At the transition-state theory on r²SCAN+rVV10 level, the reaction Ru(tmm)(CO)3 → Ru(tmm)(CO)2* + CO (Ru(tmm)(CO)3 = tricarbonyl(trimethylenemethane)ruthenium) at a full inhibitor layer of benzotriazole (bound by benzotriazole + OH* → C6H4N3* + H2O; 2.1 per nm²) on a-SiO2 slab with 4.1 surface OH per nm² (in-plane cell area 1.45 nm², pressure of the gas 10 Pa) (remark: not checked against measurements; an unconfirmed saddle; one patch of a glass that a learned potential made; the slab has a lower form; with estimated vibrations) shows a log10 of the pre-exponential factor for the reaction from the adsorbed state in s⁻¹ at 250 °C of 11.9 and a log10 of the rate constant from the adsorbed state in s⁻¹ at 250 °C of -8.7.
According to HISS, interstitial N2 in a-InGaZnO4 (site: beside a void, form at q = 0: N2 molecule, metal bonds: none on either N, E_C − E_F = 0 eV, reference: N2(g)) (remark: a learned potential made the glass; not checked against measurements; without dispersion; one site in one model) has a formation energy in charge state 0 of 0.56 eV.
At the DD-RSH-CAM level, a Na interstitial defect in tetragonal HfO2 in No. 137 (remark: the carriers may be the host's own; a lower state may be missing; a further charge may be stable; this method missed its lab check) shows an only stable charge state of 1 e.
According to r²SCAN+rVV10 on rescaled rev-vdW-DF2 geometries, Cu substituting for one Ir atom in the outermost plane of stepped Ir(211) (remark: the same calculation in rev-vdW-DF2 missed its lab check on pure metals) has a Cu_Ir defect formation energy with chemical potentials from solid Cu and solid Ir of -0.47 eV and a segregation energy relative to the equivalent site 4.6 Å below the surface (negative if this site is favored) of -0.99 eV.